r²SCAN+rVV10 run on isolated CO2 molecule on a freestanding monolayer of hexagonal BN with a four-atom nanopore (one nitrogen atom and its three neighbors missing) whose 6 rim atoms are replaced by oxygen (remark: r2SCAN+rVV10 missed its lab check on the few such cases measured) finished: relative energy of the membrane-crossing TS (free gas + sheet = 0) = 0.32 eV, physisorption energy (negative if bound) = -0.253 eV, relative energy ΔE at the minimum within the pore (free-gas reference) = -0.064 eV, permeation barrier from the physisorbed state = 0.58 eV, activation energy Ea from the in-pore minimum to the highest point of the crossing path = 0.39 eV
rev-vdW-DF2 on r²SCAN+rVV10 geometries run on one molecule of H2O on freestanding holey graphene with one carbon hexagon removed and the 6 C atoms bordering the hole exchanged for N (remark: r2SCAN+rVV10 missed its lab check on the few such cases measured; partly strain, at r2SCAN+rVV10's lattice constant; only a gas that has settled in a well meets a barrier) finished: relative energy of the membrane-crossing TS (free gas + sheet = 0) = -0.067 eV
RPBE-D3(0) on r²SCAN+rVV10 geometries run on defect-free freestanding graphene with one Ne atom on it (remark: r2SCAN+rVV10 missed its lab check on the few such cases measured; bonds of the sheet break open; partly strain, at r2SCAN+rVV10's lattice constant) finished: relative energy of the membrane-crossing TS (free gas + sheet = 0) = 15.06 eV, permeation barrier from the physisorbed state = 15.09 eV
HSE06-D3(BJ) on r²SCAN+rVV10 geometries run on single He atom on a pristine freestanding 1H-MoS2 monolayer (remark: r2SCAN+rVV10 missed its lab check on the few such cases measured; partly strain, at r2SCAN+rVV10's lattice constant) finished: relative energy of the membrane-crossing TS (free gas + sheet = 0) = 5.29 eV, permeation barrier from the physisorbed state = 5.31 eV
r²SCAN+rVV10 run on one Ne atom on free-standing monolayer 1T-HfS2 with one S vacancy in the upper face (remark: r2SCAN+rVV10 missed its lab check on the few such cases measured) finished: relative energy of the membrane-crossing TS (free gas + sheet = 0) = 3.52 eV, adsorption energy (in its physisorption well on the upper side, negative if bound) = -0.131 eV, adsorption energy (in its physisorption well on the way out below, negative if bound) = -0.051 eV, barrier to pass through the sheet from its physisorption well on the upper side = 3.65 eV
HSE06-D3(BJ) on r²SCAN+rVV10 geometries run on one Ne atom on free-standing monolayer 1H-WSe2 with two Se vacancies, one in each face and as close as they can be (remark: r2SCAN+rVV10 missed its lab check on the few such cases measured; bonds of the sheet break open; new bonds form within the sheet; partly strain, at r2SCAN+rVV10's lattice constant) finished: relative energy of the membrane-crossing TS (free gas + sheet = 0) = 4.69 eV, permeation barrier from the physisorbed state = 4.75 eV
HSE06-D3(BJ) on r²SCAN+rVV10 geometries run on pristine freestanding hexagonal SiO2 bilayer with one CO2 molecule on it (remark: r2SCAN+rVV10 missed its lab check on the few such cases measured; partly strain, at r2SCAN+rVV10's lattice constant) finished: relative energy of the membrane-crossing TS (free gas + sheet = 0) = 0.81 eV, permeation barrier from the physisorbed state = 0.98 eV, activation energy Ea from the in-pore minimum to the highest point of the crossing path = 0.57 eV
r²SCAN+rVV10 run on one He atom on free-standing monolayer 1T-HfS2 with one S vacancy in the upper face (remark: r2SCAN+rVV10 missed its lab check on the few such cases measured) finished: relative energy of the membrane-crossing TS (free gas + sheet = 0) = 2.27 eV, adsorption energy (in its physisorption well on the upper side, negative if bound) = -0.021 eV, barrier to pass through the sheet from its physisorption well on the upper side = 2.29 eV